First-principles data

crystal; symmetry; functional; remark; result; experiment
InSbS3; Pnma, No. 62; HSE06+D3; -; "calculated smallest direct gap 2.16 eV; calculated E_g (with SOC) 2.01 eV; mass density 4.92 g cm⁻³; formation energy with respect to competing phases -12 meV per atom"; -
CuInSiTe4; I-4, No. 82; DFT-HSE06; -; "calculated smallest direct gap 1.94 eV; calculated E_g (with SOC) 1.62 eV; mass density 5.34 g cm⁻³; formation energy with respect to competing phases 12 meV per atom"; -
Cu2BeSiTe4; I-42m, No. 121; DFT-r2SCAN; -; calculated smallest direct gap 0.53 eV; -
N-niobium pentoxide; -; DFT-HSE06; -; calculated smallest direct gap 3.49 eV; Nb2O5 (orthorhombic, Pbam): band gap = 3.5 eV
TbGaO3; Pnma, No. 62; DFT-HSE06; 4f levels left out; "calculated smallest direct gap 5.79 eV; calculated E_g (with SOC) 5.77 eV"; -
KVO2(TeO4)·H2O; P2_1/c, No. 14; DFT-HSE06; -; "calculated smallest direct gap 4.26 eV; mass density 3.39 g cm⁻³; formation energy with respect to competing phases 106 meV per atom"; -
Ho2Be2GeO7; P-421m; DFT-HSE06; 4f levels left out; calculated smallest direct gap 6.37 eV; -
Sr2ZnWO6; P21/c; DFT-HSE06; -; calculated smallest direct gap 4.78 eV; -